Q: What does B2GP-PLYP-D3(BJ)//ωB97X-D3(BJ) give for the gas-phase dissociative electron attachment e⁻ + SiCl3(StBu) → SiCl2(StBu) + Cl⁻ (remark: not checked against measurements)?
A: The thermodynamic threshold energy at 0 K is 1.03 eV.

Q: What does ωB97M-V/SMD//B3LYP-D4 give for hydrolytic Si–N scission by the acid H$_{3}$O⁺(aq) in a Si(NH$_{2}$)(OH)$_{2}$-N(SiH$_{3}$)$_{2}$ cluster representing silicon nitride (plus 3 explicit H2O, etchant conc. 1 M, proceeding associatively) (remark: this method missed its lab check)?
A: The electronic energy of the reactant complex relative to the isolated reactants is -86.3 kJ mol⁻¹, the electronic energy of the first saddle point (Si–O bond formation) measured from the separated reactants is -71.4 kJ mol⁻¹, the electronic energy ΔE of the first intermediate (an adduct) with the separated reactants as zero is -88.1 kJ mol⁻¹, the electronic energy of the second saddle point (H transfer) relative to the separated-reactant asymptote is -68.4 kJ mol⁻¹, the ΔE$_{elec}$ of INT2 (adduct) vs. separated reactants is -69.5 kJ mol⁻¹ and the E$_{elec}$(TS3, H transfer) − ΣE_elec(isolated reactants) is -55.3 kJ mol⁻¹.

Q: What does r2SCAN give for an In atom (bonded to 5 O and 1 H; to 5 O without the defect; 1.85 Å from the defect) at an O vacancy holding one H (charge +1; as H on metal; the missing O was bonded to 2 In and 1 Ga; nearest metals In at 1.8 Å, In at 2.0 Å, Ga at 2.8 Å, In at 3.6 Å and Ga at 3.7 Å) in amorphous In-Ga oxide (In:Ga = 1:1) (remark: not checked against measurements; a learned potential made the glass; includes a lasting rearrangement of the glass; without the cell's charged background, about 0.2 eV higher per unit of positive charge; with the core hole its sign may differ)?
A: The In 1s XPS binding energy shift (initial-state approximation) referenced to the mean of all In sites in the defect-free film is 0.30 eV and the initial-state ΔBE(In 1s) vs. the same atom without the defect is 0.30 eV.

Q: What does one-shot HSE06 on r2SCAN+rVV10 orbitals and geometries give for a substrate-free ZrO$_{2}$ film with a thickness of 8 cation layers, cut parallel to the (110) plane of the polar Pca21 crystal (polar axis along c, 3 HCl adsorbed on each surface per 37 Å² cell) (remark: not checked against measurements)?
A: The surface energy (mean of both faces, relative to the crystal and free HCl at 0 K) is -0.29 J m⁻², the relative energy ΔE taking the bulk m-phase (P21/c) and isolated HCl at 0 K as zero is -21.1 meV per cation, the energy of the uncleaved crystal above the bulk monoclinic phase (space group P21/c) is 62.4 meV per cation and the integral adsorption energy per HCl, starting from the uncovered film (negative for exothermic uptake) is -1.407 eV.

Q: What does LAK on r2SCAN geometries give for an O atom (bonded to 1 In, 1 Ga and 1 Zn; 3.23 Å from the defect) at an O vacancy (charge 0; the missing O was bonded to 2 In and 2 Zn; nearest metals In at 1.7 Å, Zn at 1.9 Å, In at 2.1 Å, Zn at 2.1 Å and Ga at 3.4 Å) in low-density amorphous structure of InGaZnO$_{4}$ at 5.24 grams per cubic centimetre (remark: such values missed their lab check; a learned potential made the glass)?
A: The ¹⁷O quadrupolar coupling constant C_Q is 4.23 MHz.

Task: estimate the r2SCAN result for aurostibite (AuSb$_{2}$).
Answer: length of lattice vector a 6.736 Å
In experiments on it, a = 6.658 Å (C2).

Q: What does RPBE ΔSCF on r2SCAN+rVV10 geometries give for an N atom (in C2H6N; bonded to 2 C, and to Al and Ru of the surface) of reacted Sn(NMe2)4 (split into C6H18N3Sn (on Al and Ru) and C2H6N (on Al and Ru)) on pristine RuAl(110) (coverage 1.00 × 10¹⁴ cm⁻²) (remark: not checked against measurements; other products may be lower)?
A: The N 1s binding energy shift with respect to N bound to 2 C and one Sn in gas-phase TDMASn after adding the work function of the adsorbate-free surface is -0.52 eV.

Q: What does ωB97X-D3(BJ) give for the insertion reaction SiCl$_{4}$ + SiCl$_{2}$ → Si$_{2}$Cl$_{6}$ in the gas phase?
A: The distance between the Si and Cl atoms of the reacting bond in the first reactant is 2.02 Å, the Si-Cl Mayer BO (reacting bond, reactant 1) is 1.25 and the Hirshfeld atomic charge on silicon in reactant 1 is 0.34 e.

Task: estimate the harmonic transition-state theory on RPBE//rev-vdW-DF2 result for the reaction Ni(iPr-amd)2* → Ni(CH3CH(CH3)NC(CH2)NCH(CH3)CH3)(iPr-amd)* + H* on Ni/Si-terminated NiSi(111) precovered with 2.6 H per nm² (1.54 nm² cell, iPr-amd: N,N'-diisopropylacetamidinate) (remark: the layer rearranges into a higher form than its reference, and a lower one may exist; may be too fast, as any rise to the separated fragments isn't counted).
Answer: log10 of the unblocked reaction probability per gas-surface encounter at 300 °C (no blocking by the layer) -24.5

Task: estimate the HSE06 result for a pair made of aluminum at a substitutional site and the iron interstitial in diamond cubic Si (charge 0, spin 3/2, about Cs symmetry, nucleus: Si with 3 Si at 2.34 to 2.35 Å, 1 Al at 2.47 Å and 1 Fe at 2.76 Å, 2.76 Å from the atom with the most spin, mean of 2 alike) (remark: the isotropic part lacks core polarization).
Answer: smallest-magnitude principal value of the ²⁹Si hyperfine tensor -8.82 MHz, intermediate-magnitude principal value of the ²⁹Si hyperfine tensor -9.26 MHz and largest-magnitude principal component of A(²⁹Si) -10.3 MHz

Q: What does rev-vdW-DF2 give for SiI$_{2}$* on the Ni-terminated δ-Ni$_{2}$Si(100) surface (axes b < a < c) (remark: a bond is so stretched that an adsorbate may be little more than its pieces)?
A: The d(I_ads–Ni_surf), shortest is 2.56 Å, the d(Si_ads–Ni_surf), shortest is 2.21 Å, the shortest silicon-silicon bond from adsorbate to surface is 2.79 Å and the Si-I bond length of the adsorbed species is 3.01 Å.

Task: estimate the r2SCAN result for a carbon substitutional on oxygen in cubic TiSrO$_{3}$ [Pm$\bar{3}$m].
Answer: Q$_{Bader}$(C), q = +4 1.09 e and Q$_{Bader}$(C), q = -2 -1.65 e

Task: estimate the CCSD(T)//ωB97X-D3(BJ) result for the fragmentation of gaseous NiPr into CH$_{3}$CHN and CH$_{3}$⁻ upon electron capture (parent molecule: isopropylnitrene) (remark: not checked against measurements).
Answer: thermodynamic threshold energy at 0 K 0.77 eV

Q: What does PBEsol on r2SCAN+rVV10 geometries give for Ti-site-substituted SrTiO$_{3}$ in the perovskite structure (1 Ce per 8 f.u.) (stress-free, space group R3, pseudocubic axes a ≤ b ≤ c) (remark: this method missed its lab check)?
A: The ε$_{∞}$,aa is 5.62, the ε$_{∞}$ (E ∥ b) is 5.62 and the ε$_{∞}$ along c is 5.62.

Task: estimate the rev-vdW-DF2 result for an ordered monolayer of the alcohol C12H26O (R-OH → RO* + ½ H2, R = dodecyl) on adsorbate-free Ru(0001) surface (areal density 3.97 nm⁻², 1-molecule supercell) (remark: this kind of calculation missed its lab check; such tilts were far too large).
Answer: chain tilt angle from the surface normal 46 degrees

Q: What does r2SCAN+rVV10 on rescaled rev-vdW-DF2 geometries give for subsurface B interstitial at the Si-terminated CoSi$_{2}$(111) surface (B areal density 2.0 nm⁻², energetically preferred site in the top 2.58 Å of the solid) (remark: the same calculation in rev-vdW-DF2 missed its lab check on pure metals; the thin clean slab is slightly more stable with its upper planes slid; metastable, as a structure with a displaced host atom lies over 1 eV lower)?
A: The boron absorption energy (gas reference: BH$_{3}$ minus 3/2 H$_{2}$, negative for exothermic uptake) is 1.09 eV and the energy difference ΔE with respect to B at the surface adsorption site is 1.31 eV.